First-principles data

[PBE] ordered Ta0.8Nb0.2C, (100)-oriented film, thickness ≈ 9 Å, indexed as {211} in the underlying cubic cell: density of states N(E) averaged over approximately E_F ± 0.2 eV = 0.308 states/eV per atom
[r²SCAN] WIrO4 (space group P21/c), (001) surface, 10.4 Å film: density of states N(E) averaged over approximately E_F ± 0.2 eV = 0.264 states/eV per atom
[PBE] copper (Cu), (111)-oriented surface, film 6.2 angstroms in thickness (remark: doubtful): density of states N(E) averaged over approximately E_F ± 0.2 eV = 0.359 states/eV per atom
[PBE+D3(BJ)] MoPI (space group P63mc, No. 186): density of states N(E) averaged over approximately E_F ± 0.2 eV = 0.255 states/eV per atom, isotropic shear modulus μ (Hill approximation) = 58.37 GPa, E_Hill = 138.1 GPa, elastic stiffness c11 = 174.5 GPa, elastic stiffness c12 = 37.33 GPa, elastic stiffness c13 = 20.19 GPa